- orthorhombic RbPdAlF6 (Pnma): r²SCAN n(F 2p) per atom summed over filled states 5.7, F 2p-band center vs. VBM (occupied states) -4.21 eV
- orthorhombic CsOCN (Ima2): HSE06 calculated band gap 5.99 eV
- orthorhombic VPtSi (Pnma): r²SCAN binding energy per atom relative to free atoms (SOC included) 5.59 eV atom⁻¹
- monoclinic Ca8PdCu2 (Cm): r²SCAN density of states at the Fermi level 0.71 per eV per atom
- orthorhombic Pb2USe4 (Pbam): r2SCAN+rVV10 energy separation between the spin-up and spin-down valence band maxima 0.70 eV, opposite-spin conduction band edge above the CBM 0.51 eV
- triclinic Hf2ON2 (P1): r²SCAN electron density-of-states effective mass 0.70 mₑ, NC (300 K) 1.5e+19 per cm³, energy of the next conduction band above the lowest one 0.60 eV, valence-band hole effective mass 1.6 mₑ, valence band DOS mass 2.1 mₑ, valence band effective density of states Nv at 300 K 7.4e+19 per cm³
- tetragonal Cu2FeInSe4 (I-42m): HSE06 calculated smallest direct gap 1.22 eV
- orthorhombic Ba2LaInTe5 (Cmc21): r2SCAN+rVV10 electron density-of-states effective mass 0.28 mₑ, NC (300 K) 3.6e+18 per cm³, energy of the next conduction band above the lowest one 0.47 eV, valence-band hole effective mass 0.88 mₑ, valence band DOS mass 1.2 mₑ, valence band effective density of states Nv at 300 K 3.3e+19 per cm³